| Formula | System | Functional | Remark | ¹⁷O quadrupolar coupling constant C_Q [MHz] |
|---|---|---|---|---|
| amorphous form of InGaZnO₄ | O atom (bonded to 3 In and 1 Zn; to 3 In without the defect; 3.97 Å from the defect) at interstitial H (charge +1; as a hydroxyl; nearest metals Ga at 2.4 Å, Zn at 2.4 Å, Zn at 2.5 Å, Zn at 2.8 Å and Ga at 2.9 Å) | HSE06 on r2SCAN geometries | such values missed their lab check; a learned potential made the glass | 3.46 |